Calculated properties

Crystal & System & Functional & Remark & Result \\
\hline
SiO₂(101) (α-cristobalite, single SiOH: 4.9 nm⁻²) & Si atom (in C2H7O2Si; bonded to O and 2 C, and to O of the surface) of the adsorbed product of the step O-SiMe2(NMe2)* + H2O2 → O-SiMe2(OOH)* + HNMe2 (earlier: SiMe2(NMe2)2 binds at O-H and loses NMe2 as HNMe2), surface coverage 0.61 nm⁻² & r²SCAN ΔSCF on r²SCAN+rVV10 geometries & not checked against measurements; the product may have lower forms & Si 2p3/2 CLS w.r.t. Si coordinated to 2 N and 2 C in the free Me2Si(NMe2)2 molecule 1.32 eV; initial-state part of the Si 2p3/2 shift (relative to Si bonded to 2 N and 2 C in gaseous SiMe2(NMe2)2) 1.56 eV; final-state (screening) part of the Si 2p3/2 shift (relative to Si bonded to 2 N and 2 C in gaseous SiMe2(NMe2)2) -0.24 eV \\
CH₃N(CH)CHCN(CH₂)CH₃ on the (0001) surface of cobalt & - & RPBE//rev-vdW-DF2 & the same calculation in rev-vdW-DF2 missed its lab check & reaction energy to form it from the gases CH₄, NH₃ and H₂ 10.02 eV \\
gas-phase reaction Ti(NMe2)3(NiPr2) → Ti(NMe2)3 + NiPr2 & - & PBE0-D3(BJ) & - & Ti-N bond length to the leaving ligand in the reactant 1.904 angstrom; total WMBO to the leaving ligand 0.97; relaxed force constant of the dissociating bond 290 N/m; q_Bader(leaving ligand) in the reactant -0.51 e; vertical electronic dissociation energy (unrelaxed fragments) 373 kJ/mol \\
amorphous multicomponent oxide with In, Ga and Zn cations in a mole ratio of 1:2:1 & Ga atom (bonded to 4 O; 3.71 Å from the defect) at interstitial H (charge -1; as a hydroxyl; nearest metals In at 2.6 Å, Ga at 2.6 Å, In at 2.6 Å, Ga at 2.9 Å and Ga at 3.3 Å) & r2SCAN & not checked against measurements; a learned potential made the glass; metals trap two of the electrons, and in HSE06 such forms are almost never as stable as charge +1; includes a lasting rearrangement of the glass; without the cell's charged background, about 0.2 eV higher per unit of positive charge; with the core hole its sign may differ & initial-state Ga 1s core-level binding energy shift relative to the Ga average in the defect-free film 0.11 eV; change in the atom's initial-state Ga 1s binding energy on introducing the defect 0.06 eV \\